First-principles data

crystal, space group, functional, remark, energy relative to the pyrite structure [meV/atom]
palladium diselenide, "P63/mmc, hexagonal", TPSS, doubtful: it includes the strain energy of another functional's geometry, 203.4
ruthenium(IV) sulfide, "P-3m1, trigonal", PBE, doubtful: it includes the strain energy of another functional's geometry, 389.8
MnS2, Pnnm, r²SCAN, not the ground state; doubtful: it includes the strain energy of another functional's geometry, -46.14